Simulation summary

Calculations on C4Br2F6Te (space group C2/c) with HSE06+D3(BJ) yield an average volume per atom of 18.6 A^3/atom.
Calculations on hexagonal RuY (space group P63/mmc) with PBEsol yield a heat of formation of -0.17 eV atom⁻¹.
With PBEsol, we obtain for orthorhombic Cl2HNa (space group Pnnm) a reciprocal of the direction-averaged inverse hole effective mass of 1.359 mₑ.
With PBEsol, we obtain for rhombohedral AlBiO6Zn2 (space group R3) an average volume per atom of 10.7 A^3/atom.